Ti3AuC in Cmcm, No. 63, N substituting for C (N(C)), 1 out of 6; HSE06; substitution energy -1.82 eV
Ca2MgCu2 in P-3m1, neutral N interstitial, 30-atom cell; HSE06; density of states within about 0.4 eV of the Fermi level 0.468 states/eV per atom
C11b Cr2Al in I4/mmm, No. 139, W substituting for Cr (W(Cr)), 1 out of 18; r2SCAN; lattice constant a 2.951 Å; lattice constant c 8.654 Å; mean distance from the doped site to its 4 nearest neighbours 2.453 Å; change in volume per atom 1.692 %
Sc5Si3 in P63/mcm, No. 193, Bi substituting for Sc (Bi(Sc)) (8-fold site), doped with 3.33% bismuth; HSE12s; density of states within about 0.4 eV of the Fermi level 0.469 states/eV per atom
LaOs2B2 in Fddd, No. 70, neutral Xe interstitial (Xe(i)), 30-atom cell, chemical potentials of the pure elements; r²SCAN+SOC (remark: doubtful: it includes the strain energy of another functional's geometry); formation energy 10.57 eV
Pb2SnSSe2(11-20) slab in P-3m1, No. 164, 4.2 Å thick layer; HISS; calculated smallest direct gap 2.195 eV
molybdenum diphosphide in Cmc21, No. 36, Li substituting for Mo (Li(Mo)), 1 out of 12; PBEsol; substitution energy 2.35 eV
TiPtS2Se2 in Pm, neutral Pt-on-Se antisite (next to 1 Pt and 2 Ti), 24-atom cell, from the pure elements; HSE06 (remark: doubtful: it includes the strain energy of another functional's geometry); formation energy 1.30 eV
HfSTe, Ti substituting for Hf (Ti(Hf)) (12-fold site) in a sheet, 1 out of 12; r2SCAN; lattice constant a 3.761 Å; lattice constant b 6.560 Å; height between the outermost atoms 3.766 Å; mean distance from the doped site to its 2 nearest neighbours 2.469 Å; change in area per atom -0.762 %
Pt5PdZn2 in Pbam, No. 55; LDA; density of states within about 0.4 eV of the Fermi level 0.809 states/eV per atom
Ag2AsS3 in Cm, No. 8; mBEEF; density of states within about 0.4 eV of the Fermi level 0.363 states/eV per atom
CaLa2Zn(001) slab in Immm, No. 71, 6.1 Å thick layer; HSE06; calculated band gap 0.00 eV
RhPt3(11-20) slab in R-3m, No. 166, 4.1 Å thick layer; r²SCAN+SOC; density of states within about 0.2 eV of the Fermi level 1.816 states/eV per atom
K2TlInAu4I8 in P222, No. 16; HSE06; calculated band gap 3.46 eV
Sc5TiAs6 in C2/m, No. 12, neutral vacancy on the Sc sublattice (V(Sc)) (site 2 of 3), 36 atoms/cell; LDA; density of states within about 0.4 eV of the Fermi level 0.273 states/eV per atom
HfSc2Ru4In in C2/m, No. 12; TASK; density of states within about 0.4 eV of the Fermi level 0.647 states/eV per atom
L12 NbRh3, Ta substituting for Rh (Ta(Rh)), doped with 8.33% tantalum; HISS; density of states within about 0.4 eV of the Fermi level 0.427 states/eV per atom
Mg3La3Au2In(10-10) slab in P-62m, No. 189, 19.6 Å thick layer; MACE-MPA-0 (machine-learned potential); surface energy 0.84 J/m²
MgFe2 in P63/mmc, No. 194; PBEsol (remark: without LO-TO splitting); highest zone-center phonon 327 cm⁻¹
Ti4Cu3O12 in Im-3, No. 204, Hf substituting for Ti (Hf(Ti)), 1 out of 8; PBEsol; density of states within about 0.4 eV of the Fermi level 0.298 states/eV per atom
TiBr2I in Amm2, No. 38, neutral native I interstitial (I(i)), 32 atoms/cell; HSE06+D3(BJ); calculated widest gap near the Fermi level 1.067 eV; calculated gap between filled and empty levels 0.000 eV
CrIr3 in P63/mmc, No. 194, neutral vacancy on the Cr sublattice (V(Cr)), 24-atom cell, Ir-rich growth conditions; PET-OMat-S (machine-learned potential); formation energy 1.43 eV
Rb2VF2Br4(101) slab in I4/mmm, No. 139, 11.6 Å thick layer; LDA+U (remark: doubtful: it includes the strain energy of another functional's geometry); surface energy 0.10 J/m²
B2CS in I-42d; MACE-MPA-0+D3(BJ) (machine-learned potential); lowest optical phonon at the zone centre (negative if imaginary) 316.2 cm⁻¹
Li2Ba2ZrS5 in C2/m; optB88-vdW; electron effective mass 0.53 electron masses
Be2Zn4SSe5 in P3m1, neutral Be-on-Zn antisite (site 1 of 4), 48-atom cell; AM05; calculated widest gap near the Fermi level 1.816 eV; calculated gap between filled and empty levels 1.816 eV
Mo5Ag in C2/m, No. 12; r2SCAN; density of states within about 0.4 eV of the Fermi level 0.633 states/eV per atom
Ag2GaBO4(100) slab in I-4, No. 82, 7.3 Å thick layer; HSE03; calculated smallest direct gap 2.340 eV
MnCu2Ge in Cmcm; LDA; density of states within about 0.4 eV of the Fermi level 0.534 states/eV per atom; spin polarisation near the Fermi level -15.53 %; largest spin moment on one atom 2.930 μB
SnGe3 in Cm, No. 8, Bi substituting for Ge (Bi(Ge)) (site 10 of 12), 1 out of 36; HSE06 (remark: doubtful: it includes the strain energy of another functional's geometry); substitution energy 0.87 eV
yttrium tetraboride in P4/mbm, No. 127, P substituting for B (P(B)) (site 1 of 3), 1 out of 32; HSEsol; density of states within about 0.4 eV of the Fermi level 0.107 states/eV per atom
La2PtNi3As4 in C222, No. 21, Ag substituting for Ni (Ag(Ni)) (5-fold site), 1 out of 9; LDA (remark: doubtful: it includes the strain energy of another functional's geometry); substitution energy 1.42 eV